Computed values

r2SCAN+rVV10 gives CoTi$_{2}$Te$_{5}$ in P$\bar{1}$ a ΔE$_{f}$ of -0.6 eV/atom. r²SCAN predicts that YMgCu$_{4}$ in Cmmm has a ΔE$_{f}$ of -0.2 eV/atom. r²SCAN gives FeIn$_{2}$Si in Cm a ΔE$_{f}$ of 0.0 eV/atom. r2SCAN+rVV10 predicts that Pb3O2 in Pmmn has a ΔE$_{f}$ of -1.0 eV/atom.